Calculated properties

With r2SCAN+rVV10, we obtain for a short-circuited RuAl(110)/Hf$_{0.5}$Zr$_{0.5}$O$_{2}$(001)/RuAl(110) capacitor with a ferroelectric Pca2_1 film (8 cation planes thick, ordered alloy, CsCl-type RuAl strained to fit the film, abrupt single-domain model, polarization counted from cubic fluorite, with 1/2 H added for each outermost cation at its top interface, polarized toward the top interface, at the interface that the polarization points away from) (remark: not checked against measurements) an areal density of contacts from the film's Zr to the electrode's Ru of 6.3 per nm², a shortest length of contacts from the film's Zr to the electrode's Ru of 2.72 Å, a mean length of contacts from the film's Zr to the electrode's Ru of 3.27 Å, an areal density of contacts from the film's Hf to the electrode's Ru of 6.3 per nm², a shortest length of contacts from the film's Hf to the electrode's Ru of 2.77 Å and a mean length of contacts from the film's Hf to the electrode's Ru of 3.32 Å.